{"formula": "monoclinic CuZrO₃ (copper zirconate)", "sg": "P2₁", "xc": "r²SCAN", "ρ [g/cm^3]": 6.00, "E_hull (compound itself excluded from the hull) [meV atom⁻¹]": 41, "cohesive energy per atom [eV/atom]": 6.13}
{"formula": "tetragonal strontium lanthanum scandium nitride Sr₃LaScN₄", "sg": "P4mm", "xc": "r²SCAN", "ρ [g/cm^3]": 4.75, "E_hull (compound itself excluded from the hull) [meV atom⁻¹]": 235, "cohesive energy per atom [eV/atom]": 4.58}